Computed values

Pb2ZrTiO6 (PZT 50/50) in R3m, No. 160, ruthenium-on-zirconium substitution
functional: HSE06
remark: less sure for a partly filled d or f shell; a charge may not be stable; the host's gap is unsure
(3+/2+) level relative to the valence band maximum: 0.25 eV
(3+/2+) level's depth below the conduction band minimum: 3.67 eV
(2+/+) level relative to the valence band maximum: 0.35 eV
(2+/+) level's depth below the conduction band minimum: 3.57 eV

beta-gallia in C2/m, No. 12, complex of a vacancy on the gallium sublattice and a calcium-on-gallium substitution, Ga site of CN 4 (mean Ga–O 1.84 Å) plus Ga site of CN 6 (mean Ga–O 2.00 Å), net spin 2 μB at charge +2, 1 μB at charge +1, metastable at charges +2 and +1
functional: HISS
remark: one charge is never the lowest (negative U); the same atoms are lower as another defect; may be a broken-symmetry spin state; this method missed its lab check
(2+/+) level relative to the valence band maximum: 0.59 eV
(2+/+) level's depth below the conduction band minimum: 4.80 eV

monoclinic hafnium dioxide in P2_1/c, No. 14, complex of an aluminum-on-hafnium substitution and an aluminum-on-hafnium substitution, M_tot = 1 μ_B at q = -1, M_tot = 0 μ_B at q = -2, metastable state at q = -1
functional: HSE06
remark: one charge is never the lowest (negative U)
(-/2-) level relative to the valence band maximum: 1.14 eV
(-/2-) level's depth below the conduction band minimum: 4.58 eV

α-aluminium oxide in R-3c, No. 167, complex of a vacancy on the oxygen sublattice and a germanium-on-aluminum substitution, M_tot = 1 μ_B at q = +2, M_tot = 0 μ_B at q = +1
functional: DD-r²SCAN
remark: one charge is never the lowest (negative U)
(2+/+) level relative to the valence band maximum: 3.44 eV
(2+/+) level's depth below the conduction band minimum: 6.71 eV

4H-silicon carbide in P6_3mc, No. 186, complex of a chlorine-on-carbon substitution and an arsenic-on-silicon substitution, lowest-energy structure taken separately for each charge
functional: HSE06
remark: its two charges lie on unlike sites or axes; not checked against measurements
(2+/+) level relative to the valence band maximum: 2.29 eV
pressure coefficient of the (+2/+1) transition level relative to the valence band maximum: 7 meV/GPa
∂(E_CBM − ε(+2/+1))/∂P: -4 meV/GPa

C-type scandium(III) oxide, bromine-on-oxygen substitution
functional: HSE06
remark: the host's gap may be too narrow; this method missed its lab check
(+/0) level relative to the valence band maximum: 5.01 eV
(+/0) level's depth below the conduction band minimum: 0.71 eV
(0/-) level relative to the valence band maximum: 5.32 eV
(0/-) level's depth below the conduction band minimum: 0.40 eV

rutile TiO2 in P42/mnm, Fe on Ti's site
functional: r²SCAN with HSE06 band edges
remark: less sure for a partly filled d or f shell; the host's gap is unsure; this method missed its lab check
(-/2-) level relative to the valence band maximum: 2.58 eV
(-/2-) level's depth below the conduction band minimum: 0.80 eV

hafnon (hafnium orthosilicate), complex of a silicon-on-hafnium antisite and a phosphorus-on-silicon substitution, lowest-energy structure taken separately for each charge
functional: HSE06
remark: not checked against measurements
(+/0) level relative to the valence band maximum: 5.00 eV
pressure coefficient of the (+1/0) transition level relative to the valence band maximum: 63 meV/GPa
∂(E_CBM − ε(+1/0))/∂P: -38 meV/GPa

Cl_Se substitution with a neighbouring V_Se on the far side of free-standing 1L 2H-MoSe2
functional: r²SCAN+rVV10+SOC
remark: such values missed their lab check
(+/0) level relative to the valence band maximum: 0.37 eV
(+/0) level's depth below the conduction band minimum: 1.09 eV
CTL (+1/0) w.r.t. vacuum: -5.11 eV
(0/-) level relative to the valence band maximum: 1.32 eV
(0/-) level's depth below the conduction band minimum: 0.14 eV
CTL (0/-1) w.r.t. vacuum: -4.16 eV

cubic strontium titanium oxide in Pm-3m, No. 221, manganese-on-strontium substitution
functional: DD-RSH-CAM
remark: less sure for a partly filled d or f shell; the carriers may be the host's own; a charge may not be stable; this method missed its lab check
(3+/+) level relative to the valence band maximum: 1.01 eV
(3+/+) level's depth below the conduction band minimum: 3.26 eV

tetragonal barium titanium oxide, palladium-on-titanium substitution
functional: r²SCAN with HSE06 band edges
remark: the perfect host is probably unstable at 0 K; less sure for a partly filled d or f shell; the host's gap is unsure
(0/-) level relative to the valence band maximum: 1.79 eV
(0/-) level's depth below the conduction band minimum: 1.52 eV
(-/2-) level relative to the valence band maximum: 2.05 eV
(-/2-) level's depth below the conduction band minimum: 1.26 eV

rock-salt PbSe in Fm-3m, Nb on Pb's site
functional: DD-RSH-CAM
remark: spin-orbit coupling matters here, and is left out; a less sure level; less sure for a partly filled d or f shell; a charge may not be stable; this method missed its lab check
(3+/2+) level relative to the valence band maximum: 0.27 eV
(3+/2+) level's depth below the conduction band minimum: 0.27 eV
(2+/+) level relative to the valence band maximum: 0.40 eV
(2+/+) level's depth below the conduction band minimum: 0.14 eV

C-type yttrium(III) oxide, hafnium-on-yttrium substitution, Y site with O coordination number 6 and average bond distance 2.28 Å, supercell moment 1 μB for charge 0, 0 μB for charge -1, metastable atomic arrangement for charge -1
functional: HSE06
remark: the host itself traps this carrier about as well
(0/-) level relative to the valence band maximum: 5.60 eV
(0/-) level's depth below the conduction band minimum: 0.06 eV

zinc-blende boron phosphide, rhodium-on-boron substitution
functional: HSE06
remark: less sure for a partly filled d or f shell; not converged with the cell's size
(+/0) level relative to the valence band maximum: 0.81 eV
(+/0) level's depth below the conduction band minimum: 1.15 eV
(0/-) level relative to the valence band maximum: 1.78 eV
(0/-) level's depth below the conduction band minimum: 0.18 eV

GaAl3P4 in P-43m, Fe on Ga's site, an ordered alloy
functional: HSE06
remark: less sure for a partly filled d or f shell; this method missed its lab check
(0/-) level relative to the valence band maximum: 1.02 eV
(0/-) level's depth below the conduction band minimum: 1.29 eV

InGaZnO4 (IGZO) in P2/m, No. 10, complex of a vacancy on the gallium sublattice and an aluminum-on-zinc substitution, cation-ordered cell, M = 1 μB at charge +1, M = 0 μB at charge 0
functional: HSE06
remark: one charge is never the lowest (negative U)
(+/0) level relative to the valence band maximum: 1.64 eV
(+/0) level's depth below the conduction band minimum: 1.38 eV